Calculated properties

At the DD-PBE0 on HSE06 geometries level, the complex formed by a F substitutional on O and a F substitutional on O in o-HfO2 in Pca21 (charge -1, spin 1/2, on the O site with 3 Hf at a mean 2.10 Å and the O site with 4 Hf at a mean 2.18 Å, about C1 symmetry, nucleus: Hf with 6 O at 2.07 to 2.42 Å, with the most spin) (remark: this charge is never the stable one; the electron may be partly the host's own) shows a net spin within the atom's Voronoi cell of 0.201 electrons.